## F1 Fe1 O1 (space group Pmn21)
r2SCAN+U results
maximum altermagnetic spin splitting: 0.62 eV
mean altermagnetic band splitting: 0.067 eV
altermagnetic (AM) stabilisation energy ΔE = min(E_non-AM) − min(EAM): 18.1 meV per magnetic atom

## Cl4 Cr1 Li2 (space group C2/c)
r2SCAN+U results
maximum altermagnetic spin splitting: 0.03 eV
mean altermagnetic band splitting: 0.008 eV
altermagnetic (AM) stabilisation energy ΔE = min(E_non-AM) − min(EAM): 0.1 meV per magnetic atom

## Br4 C1 Mn4 (space group I-4)
r2SCAN+rVV10 results
maximum altermagnetic spin splitting: 0.32 eV
mean altermagnetic band splitting: 0.043 eV
altermagnetic (AM) stabilisation energy ΔE = min(E_non-AM) − min(EAM): 2.0 meV per magnetic atom

## Fe1 Ni1 O5 V1 (space group C2/c)
r2SCAN+U results
maximum altermagnetic spin splitting: 0.35 eV
mean altermagnetic band splitting: 0.076 eV
altermagnetic (AM) stabilisation energy ΔE = min(E_non-AM) − min(EAM): 22.3 meV per magnetic atom

## Cl6 Fe1 Mn2 (space group Pnnm)
r2SCAN+U+rVV10 results
maximum altermagnetic spin splitting: 0.45 eV
mean altermagnetic band splitting: 0.094 eV
altermagnetic (AM) stabilisation energy ΔE = min(E_non-AM) − min(EAM): 10.9 meV per magnetic atom

## F4 Rb1 Tc1 (space group C2/c)
r2SCAN+rVV10 results
maximum altermagnetic spin splitting: 0.01 eV
mean altermagnetic band splitting: 0.003 eV
altermagnetic (AM) stabilisation energy ΔE = min(E_non-AM) − min(EAM): 0.1 meV per magnetic atom

## F4 Fe2 Mn1 O2 (space group Pbcn)
r2SCAN+U results
maximum altermagnetic spin splitting: 0.03 eV
mean altermagnetic band splitting: 0.003 eV
altermagnetic (AM) stabilisation energy ΔE = min(E_non-AM) − min(EAM): 13.1 meV per magnetic atom

## H3 Li1 V1 (space group R-3c)
r²SCAN results
maximum altermagnetic spin splitting: 0.08 eV
altermagnetic (AM) stabilisation energy ΔE = min(E_non-AM) − min(EAM): 95.0 meV per magnetic atom